AlGa3P4 (P-43m), Cl_P defect, an ordered alloy | r²SCAN (remark: this charge state isn't settled) | Bader charge of the Cl atom in charge state +2: -0.76 e | Bader charge of the Cl atom in charge state 0: -0.83 e